First-principles data

compound  case  method  remark  shortest bond length between an N atom of the adsorbate and an Si atom of the surface [Å]  maximum change in N–H bond length upon adsorption [Å]
NH on bare CoSi2(111) terminated by a Si-Co-Si trilayer  molecular adsorption, coverage 0.91 nm⁻²  r2SCAN+rVV10  a bond of the surface opens  1.95  -0.017